Simulation summary

Task: estimate the DFT-PBEsol result for Ba4AsSe2Br in P2/m, no. 10.
Answer: transverse sound velocity vt of the polycrystalline aggregate 2.005 km s⁻¹ and Debye temperature from elastic wave velocities 201.4 K

Q: What does DFT-HSE06 give for Ta2Ti2C3 in R3m, no. 160?
A: The density of states within about 0.2 eV of the Fermi energy is 0.258 states/eV per atom.

Q: What does DFT-HSE06 give for Na4CdN2 in R-3m, no. 166?
A: The computed E_gap is 1.10 eV.

Q: What does WC give for L12 TiRh3 (uniaxial strain ∥ [001]: -1.5%)?
A: The density of states within about 0.2 eV of the Fermi energy is 0.928 states/eV per atom and the Fermi-surface average of vF is 4.034 10⁵ m/s.

Task: estimate the GFN1-xTB (tight binding) result for lead diselenide in I4/mcm, no. 140 (uniaxial strain ∥ [100]: -0.75%).
Answer: total energy per atom referenced to zero strain 0.366 meV atom⁻¹ and uniaxial tensile stress (negative in compression) -0.651 GPa

Task: estimate the DFT-HSE06 result for Ta2V3 in Fmmm.
Answer: computed E_gap 0.00 eV

Task: estimate the DFT-PBEsol result for CdB2ZrS3O3 in P1, no. 1.
Answer: CBM effective mass 1.39 mₑ

Q: What does DFT-PBEsol give for Li4CdN2 in R-3m, no. 166?
A: The static refractive index n(0) averaged over directions is 2.617.

Task: estimate the r2SCAN+D3(BJ)-ATM result for iridium dinitride in P2_1/c, no. 14 (+2.4% equibiaxial strain in (010)).
Answer: total energy per atom referenced to zero strain 28.68 meV atom⁻¹ and half-trace of the in-plane stress tensor (compression negative) 19.85 GPa

Task: estimate the HISS+SOC result for ordered Si0.5Ge0.25Sn0.25 in P3m1, no. 156 (-3% equibiaxial strain in (10-10), other strain components zero).
Answer: density of states within about 0.2 eV of the Fermi energy 0.051 states/eV per atom

Q: What does DFT-HSE06 give for Ti2Ag5Au in Cmmm?
A: The magnetization M is 0.40 μB/atom.

Task: estimate the r2SCAN-L result for Ca2Rh3Sb in R-3m.
Answer: density of states within about 0.2 eV of the Fermi energy 0.573 states/eV per atom

Q: What does rVV10 give for MoSn2S6 in R-3, no. 148?
A: The computed E_gap is 0.00 eV.

Task: estimate the rVV10 result for ZnAsSe2S in P-1, no. 2.
Answer: ΔHf -0.20 eV atom⁻¹

Task: estimate the TASK result for In2Al5As5Bi2 in R3m, no. 160.
Answer: computed minimum vertical band gap 0.787 eV

Q: What does DFT-r2SCAN give for P2Te5 in Fdd2, no. 43 (remark: doubtful: it relaxed to a cell whose proportions differ from the given one's by over 8%)?
A: The harmonic average of the effective mass of holes over crystal directions is 1.169 mₑ.

Q: What does SevenNet-0 (machine-learned potential) give for SrCaZn2Te2O10 in C2, no. 5?
A: The highest Γ-point phonon frequency of the simulation cell is 736.6 cm⁻¹.

Task: estimate the PET-MAD-S 1.6 (machine-learned potential) result for Sc2S2Se in Immm, no. 71 (uniaxial strain ∥ [001]: +1%).
Answer: mean atomic volume 23.1 Å³ per atom

Task: estimate the r2SCAN+D3(BJ)-ATM result for zinc-blende BP in F-43m (+2% uniaxial strain along [110]).
Answer: total energy per atom referenced to zero strain 5.627 meV atom⁻¹ and uniaxial tensile stress (negative in compression) 7.668 GPa

Q: What does DFT-PBEsol give for Ag3CuCl4 in I-42m, no. 121?
A: The mean atomic volume is 23.5 Å³ per atom.

In experiments on GeS (orthorhombic, Pnma), the band gap is 1.8 eV.
Q: What does DFT-HSE06 give for germanium(II) sulfide in Pmn2_1, no. 31?
A: The computed E_gap is 1.18 eV.

Q: What does DFT-PBEsol give for K3Ta2NbO9 in P-3m1?
A: The lowest optical phonon frequency at Γ (imaginary shown as negative) is -89.39 cm⁻¹, the average high-frequency dielectric constant is 5.766, the static refractive index n(0) averaged over directions is 2.401 and the double refraction (ne − no) is -0.001.

Q: What does PET-OMAD-S (machine-learned potential) give for InSbTe2 in Cm?
A: The highest Γ-point phonon frequency of the simulation cell is 142.0 cm⁻¹.

Task: estimate the optB86b-vdW result for CaNiSi2 in R-3m.
Answer: ΔHf -0.59 eV atom⁻¹

Q: What does M06-2X give for Mg3Cd5S5Te3 in P3m1 (on the lattice of Mg3Zn5S5Te3)?
A: The computed minimum vertical band gap is 2.789 eV.

Task: estimate the PET-MAD-S 1.6 (machine-learned potential) result for Zr3CuAu2Ga3Sn3 in P-1 (-2% biaxial strain in the (010) plane).
Answer: lowest optical phonon frequency at Γ (imaginary shown as negative) 32.77 cm⁻¹

Q: What does MACE-MPA-0 (machine-learned potential) give for In2PBi in P3m1, no. 156?
A: The lowest optical phonon frequency at Γ (imaginary shown as negative) is 22.90 cm⁻¹.

Task: estimate the DFT-r2SCAN result for MgY3O in Pm-3m, no. 221 (remark: without LO-TO splitting).
Answer: top zone-centre optical mode 355 cm⁻¹

Q: What does DFT-r2SCAN give for Eu2O2Se in P-3m1, no. 164 (uniaxial strain ∥ [11-20]: -3%) (remark: without LO-TO splitting)?
A: The top zone-centre optical mode is 406 cm⁻¹.

Task: estimate the HSE03 result for NiCo2Si2 in P3m1 (on the lattice of NiCo2Ge2).
Answer: computed E_gap 0.00 eV

Task: estimate the DFT-PBEsol result for SnB2TiS6 in R-3, no. 148.
Answer: elastic stiffness coefficient c44 23.74 GPa, Hill-averaged Poisson ratio 0.295, speed of sound (longitudinal, polycrystalline) 5.252 km s⁻¹, transverse sound velocity vt of the polycrystalline aggregate 2.832 km s⁻¹ and Debye temperature from elastic wave velocities 349.6 K

Q: What does DFT (LDA) give for Na3SeO4H in P-43m, no. 215?
A: The low-frequency dielectric constant is 7.1.